Computed values

Calculations on PtAgCu2 in C2/m, #12 with LAK yield an average DOS within approximately ±0.2 eV of the Fermi level of 0.325 states/eV per atom and a Fermi-surface average of vF of 7.912 10⁵ m/s. Calculations on tungsten mononitride (WN) in P63/mmc, #194 with DFT-PBEsol yield an average DOS within approximately ±0.2 eV of the Fermi level of 0.390 states/eV per atom and a Fermi-surface average of vF of 8.187 10⁵ m/s. With PW91, we obtain for WC-type molybdenum mononitride in P-6m2, #187 an average DOS within approximately ±0.2 eV of the Fermi level of 0.564 states/eV per atom and a Fermi-surface average of vF of 6.063 10⁵ m/s. Calculations on Ti2Si3C3Sn2 in R3m, #160 with DFT-PBEsol yield an average DOS within approximately ±0.2 eV of the Fermi level of 0.470 states/eV per atom.